Formula; Space group; Method; Result
Cu1 Ni1 Si2 Zr1; I-4m2, no. 119; r²SCAN; "minimum copper–silicon bond distance d_min 2.29 Å; minimum nickel–silicon bond distance d_min 2.29 Å; minimum zirconium–silicon bond distance d_min 2.88 Å"
Ba2 Ge3 Zn5; Ibam, no. 72; r²SCAN; "minimum zinc–germanium bond distance d_min 2.58 Å; minimum barium–zinc bond distance d_min 3.41 Å"